## bare (010) surface of NiSi (space group Pnma, b < a and b < c), Cr atom (bonded to 6 C) of intact adsorbed Cr(CO)6, at a coverage of 0.89/nm²
r2SCAN on r2SCAN+rVV10 geometries results
remark: the thin slab distorts; the surface is metastable, as it has a lower form; at best metastable, as a reacted form is lower
Bader charge of Cr (ground state): 1.21 e
Bader charge of Cr (with the core hole, counting its charge): 0.98 e
adsorbate's gain of Bader electrons with the core hole (which overstates the charge transfer): 0.72